DFT results

AgCuF4(001) surface (space group P2_1/c), 8.0-Å-thick slab by LDA => avg. NN distance rNN 1.871 Å, height difference between the highest and lowest nuclei in the film 6.805 Å, minimum distance between any two atoms 1.816 Å